Calculated properties

compound	symmetry	functional	magnetic moment per atom [Bohr magnetons per atom]
Mo$_{2}$Te$_{3}$	P2$_{1}$/m	r2SCAN+rVV10	0.00